DFT results

1. Pbcn ZrO2 (010) slab in vacuum (4 cation layers), indices in the a, b, c = 5.0, 5.6, 5.2 Å setting, adsorbate-free: r²SCAN+rVV10 (remark: not checked against measurements; the Pbcn crystal isn't quite a minimum; it may have no barrier to the lower form; only metastable) surface energy (mean of both faces) 2.8 J m⁻², energy with respect to the bulk monoclinic (P21/c) phase 1286.9 meV per cation, E − E_min (E_min: lowest energy found for this film) 559 meV per cation, magnitude of the vacuum-level step across the film 0.01 eV